Calculated properties

1. TiVSi4 (010) [Amm2, #38], 7.0 Å thick: PET-OMAD-S (machine-learned potential) E_surf 2.0 J/m2
2. tetragonal Pt2Si (100), 5.9 Å thick: PET-OMAD-S (machine-learned potential) (remark: doubtful) E_surf 1.6 J/m2
3. double perovskite Sr2MgWO6 (100) [I4/m, #87], 8.2 Å thick: PBEsol (remark: doubtful: it includes the strain energy of another functional's geometry) E_surf 1.5 J/m2
4. HgSnCO (11-20) [R3m, #160], 7.2 Å thick: r2SCAN (remark: doubtful: it includes the strain energy of another functional's geometry) E_surf 1.1 J/m2
5. CoNiSi4 (10-10) [R-3m, #166], 4.4 Å thick: r2SCAN E_surf 1.9 J/m2
6. α-quartz SiO2 (0001), 7.3 Å thick: SevenNet-0 (machine-learned potential) E_surf 2.2 J/m2; vs experimental value: SiO2 (quartz, P3121): mean surface energy = 0.78 J/m² (powder)
7. PdNiSi2 (110) [Pmm2, #25], 9.1 Å thick: PBEsol E_surf 1.0 J/m2
8. Ta3N5 (001) [Cmcm, #63], 20.7 Å thick: r2SCAN (remark: doubtful: it includes the strain energy of another functional's geometry) E_surf 1.9 J/m2
9. ScNbC2 (11-20) [R-3m, #166], 4.8 Å thick: PET-MAD-S 1.6 (machine-learned potential) E_surf 3.3 J/m2
10. Co2NiSi6 (100) [Immm, #71], 7.5 Å thick: SevenNet-l3i5 (machine-learned potential) E_surf 1.5 J/m2
11. NdRh2Si2 (100) [I4/mmm, #139], 6.1 Å thick: optB88-vdW (remark: doubtful: it includes the strain energy of another functional's geometry) E_surf 2.0 J/m2
12. TiCd (100) [P4/nmm, #129], 10.0 Å thick: PET-OMat-S (machine-learned potential) E_surf 1.2 J/m2
13. FeB-type YPt (010), 9.0 Å thick: PBE (remark: doubtful: it includes the strain energy of another functional's geometry) E_surf 1.3 J/m2
14. wulfenite (PbMoO4), (001)-oriented surface, 12.3 Å thick: PET-OMAD-S (machine-learned potential) E_surf 0.3 J/m2
15. anatase-type ZrO2 [I41/amd], (110) surface, 7.1 Å film: PBE (remark: doubtful: it includes the strain energy of another functional's geometry) E_surf 1.5 J/m2; vs experimental value: ZrO2 (monoclinic, P21/c): mean surface energy = 3.4 J/m² (surface enthalpy, anhydrous surface, averaged over facets, calorimetry on nanoparticles)
16. Cd2Hg2S3Se (11-20) [P3m1, #156], 8.5 Å thick: CHGNet 0.3.0 (machine-learned potential) E_surf 0.1 J/m2
17. LiAuAsCl [Pmmn], (010) surface, 7.1 Å film: PBEsol E_surf 0.5 J/m2
18. Al5InN6 (010) [C2/m, #12], 8.9 Å thick: PET-OMat-S (machine-learned potential) E_surf 3.0 J/m2
19. MoSn2 (0001) [P6222, #180], 9.9 Å thick: PET-MAD-S 1.6+D3(BJ) (machine-learned potential) E_surf 1.4 J/m2
20. Ga2Al3AsSb4 (11-20) [R3m, #160], 4.3 Å thick: PBEsol E_surf 0.5 J/m2
21. TiVGe4 (110) [F222, #22], 4.3 Å thick: PBE E_surf 0.9 J/m2
22. Hf4PdCd [C2/m], (100) surface, 17.8 Å film: PBE E_surf 2.6 J/m2
23. L10 AuCu (110), 12.1 Å thick: PBEsol E_surf 1.4 J/m2
24. HfZrO4 (001) [P-421m, #113], 19.3 Å thick: PBE (remark: doubtful: it includes the strain energy of another functional's geometry) E_surf 1.7 J/m2
25. BiSbSe3 (100) [Pnma, #62], 11.6 Å thick: PBE E_surf 0.0 J/m2
26. ZrN [P63/mmc], (10-10) surface, 8.2 Å film: PBE (remark: doubtful: it includes the strain energy of another functional's geometry) E_surf 1.5 J/m2
27. ZrNiSi2 [Pmn21], (100) surface, 5.8 Å film: LDA (remark: doubtful: it includes the strain energy of another functional's geometry) E_surf 1.8 J/m2
28. A-type Y2O3 (0001) [P-3m1, #164], 5.9 Å thick: r2SCAN (remark: doubtful: it includes the strain energy of another functional's geometry) E_surf 0.9 J/m2; vs experimental value: Y2O3 (cubic, Ia-3): mean surface energy = 1.66 J/m² (surface enthalpy)
29. Li2PbGeS4 (100) [I-42m, #121], 16.2 Å thick: PBEsol E_surf 0.4 J/m2
30. β-tin Si (001), 5.3 Å thick: PBEsol (remark: doubtful: it includes the strain energy of another functional's geometry) E_surf 1.0 J/m2; vs experimental value: Si (Fd-3m): surface energy = 1.24 J/m² (single crystal, solid-vapour)
31. C40 NbSi2 (0001) [P6422, #181], 6.6 Å thick: PET-OMat-S (machine-learned potential) E_surf 1.9 J/m2
32. In5NP2As2 (11-20) [R3m, #160], 6.2 Å thick: PBE E_surf 0.5 J/m2